First-principles data

Task: estimate the ωB97M-V//ωB97X-D3(BJ) result for gaseous Hf(OiPr)2⁻ (anion of: diisopropoxohafnium).
Answer: ground-state spin multiplicity 2

Q: What does ωB97M-V//ωB97X-D3(BJ) give for gaseous V(SH)4⁻ (anion of: tetrakis(sulfanyl)vanadium)?
A: The ground-state spin multiplicity is 3.

Q: What does ωB97M-V//ωB97X-D3(BJ) give for gaseous TaCl3I⁺ (cation of: trichloroiodotantalum)?
A: The ground-state spin multiplicity is 1.

Q: What does ωB97M-V//ωB97X-D3(BJ) give for gaseous Si(NMe2)(OEt) (name: (dimethylamido)(ethoxo)silicon)?
A: The ground-state spin multiplicity is 1.

Task: estimate the ωB97M-V//ωB97X-D3(BJ) result for gaseous MoCpMe2⁻ (anion of: (cyclopentadienyl)dimethylmolybdenum) (remark: a ground state's spin is unsure).
Answer: ground-state spin multiplicity 3

Task: estimate the ωB97M-V//PBE0-D3(BJ) result for gaseous MoCl5(NH2Me).
Answer: ground-state spin multiplicity 2

Task: estimate the ωB97M-V//ωB97X-D3(BJ) result for gaseous TaFCl⁻ (anion of: chlorofluorotantalum) (remark: a ground state's spin is unsure).
Answer: ground-state spin multiplicity 3

Task: estimate the ωB97M-V//ωB97X-D3(BJ) result for gaseous W(CO)5(PH3)⁻ (anion of: pentacarbonyl(phosphine)tungsten) (remark: the ion is at best metastable).
Answer: ground-state spin multiplicity 2

Q: What does ωB97M-V//PBE0-D3(BJ) give for gaseous Mo(PhMe)2?
A: The ground-state spin multiplicity is 1.

Q: What does ωB97M-V//ωB97X-D3(BJ) give for gaseous Ga(O2CH) (name: (formato)gallium)?
A: The ground-state spin multiplicity is 1.

Task: estimate the ωB97M-V//ωB97X-D3(BJ) result for gaseous TaF3 (name: tantalum trifluoride).
Answer: ground-state spin multiplicity 1

Q: What does ωB97M-V//ωB97X-D3(BJ) give for gaseous CoCp2?
A: The ground-state spin multiplicity is 2.

Q: What does ωB97M-V//ωB97X-D3(BJ) give for gaseous ZrClBr2⁺ (cation of: dibromochlorozirconium)?
A: The ground-state spin multiplicity is 1.

Q: What does ωB97M-V//ωB97X-D3(BJ) give for gaseous IrClBr3⁺ (cation of: tribromochloroiridium)?
A: The ground-state spin multiplicity is 1.

Q: What does ωB97M-V//PBE0-D3(BJ) give for gaseous Ta(OH)4?
A: The ground-state spin multiplicity is 2.

Q: What does ωB97M-V//ωB97X-D3(BJ) give for gaseous InCl(OMe)⁺ (cation of: chloro(methoxo)indium)?
A: The ground-state spin multiplicity is 1.

Task: estimate the ωB97M-V//ωB97X-D3(BJ) result for gaseous InH(NH2)⁻ (anion of: amidohydridoindium) (remark: a structure keeps a stray imaginary mode).
Answer: ground-state spin multiplicity 1

Task: estimate the ωB97M-V//ωB97X-D3(BJ) result for gaseous Mo(NH3) (name: amminemolybdenum) (remark: a ground state's spin is unsure).
Answer: ground-state spin multiplicity 7

Task: estimate the ωB97M-V//PBE0-D3(BJ) result for gaseous Pt(dmp)2 (dmp: 3-dimethylaminopropyl).
Answer: ground-state spin multiplicity 1

Q: What does ωB97M-V//ωB97X-D3(BJ) give for gaseous InMe(OtBu)⁻ (anion of: (tert-butoxo)(methyl)indium)?
A: The ground-state spin multiplicity is 1.

Q: What does ωB97M-V//ωB97X-D3(BJ) give for gaseous TiH⁻ (anion of: titanium monohydride)?
A: The ground-state spin multiplicity is 3.

Task: estimate the ωB97M-V//ωB97X-D3(BJ) result for gaseous Sn(vinyl)2 (name: divinyltin).
Answer: ground-state spin multiplicity 1

Task: estimate the ωB97M-V//ωB97X-D3(BJ) result for gaseous MnCl(CO)3 (name: tricarbonylchloromanganese).
Answer: ground-state spin multiplicity 1

Q: What does ωB97M-V//ωB97X-D3(BJ) give for gaseous Rh(PF3)3⁺ (cation of: tris(trifluorophosphine)rhodium)?
A: The ground-state spin multiplicity is 1.

Q: What does ωB97M-V//PBE0-D3(BJ) give for gaseous [Au(triaz)]2 (triaz: 1,3-diisopropyltriazenido)?
A: The ground-state spin multiplicity is 1.

Q: What does ωB97M-V//ωB97X-D3(BJ) give for gaseous BCl2(NH3)⁻ (in loosely held pieces, anion of: amminedichloroboron)?
A: The ground-state spin multiplicity is 1.

Task: estimate the ωB97M-V//ωB97X-D3(BJ) result for gaseous W(CO)5(NH3)⁻ (anion of: amminepentacarbonyltungsten).
Answer: ground-state spin multiplicity 2

Task: estimate the ωB97M-V//ωB97X-D3(BJ) result for gaseous Ni(SiHCl2)Cp (remark: a ground state's spin is unsure).
Answer: ground-state spin multiplicity 1

Q: What does ωB97M-V//ωB97X-D3(BJ) give for gaseous IrCl4⁻ (anion of: iridium tetrachloride)?
A: The ground-state spin multiplicity is 3.

Q: What does ωB97M-V//ωB97X-D3(BJ) give for gaseous MoBr2(CO)4⁺ (cation of: dibromotetracarbonylmolybdenum)?
A: The ground-state spin multiplicity is 2.

Q: What does ωB97M-V//ωB97X-D3(BJ) give for gaseous Ru(C2H5)F4?
A: The ground-state spin multiplicity is 4.

Task: estimate the ωB97M-V//PBE0-D3(BJ) result for gaseous AlI2.
Answer: ground-state spin multiplicity 2